amorphous InGaZnO4 generated with a cooling rate of 270 K/ps, O atom (bonded to 1 In, 1 Ga and 2 Zn; 2.98 Å from the defect) at an O vacancy holding two H (charge +2; as one H on metal and a hydroxyl; the missing O was bonded to 2 Ga and 1 Zn; nearest metals Ga at 1.8 Å, Zn at 1.9 Å, Ga at 2.4 Å, In at 2.8 Å and Zn at 3.6 Å)
functional: r2SCAN
remark: not checked against measurements; a learned potential made the glass; includes a lasting rearrangement of the glass; without the cell's charged background, about 0.2 eV higher per unit of positive charge; with the core hole its sign may differ
initial-state ΔBE(O 1s) vs. the O mean in the defect-free film: -0.05 eV
initial-state O 1s core-level binding energy shift relative to the same atom in the defect-free structure: -0.02 eV